Calculated properties

Task: estimate the DD-r²SCANH result for MgC2O4 (space group P21/c, no. 14).
Answer: calculated widest band gap in the vicinity of the Fermi level 7.536 eV and calculated occupied-unoccupied gap 7.536 eV

Task: estimate the WC result for the (100) face of In3Al2P3As2 (space group Imm2, no. 44) (slab thickness = 8.2 Å).
Answer: E_vac − E_VBM 4.99 eV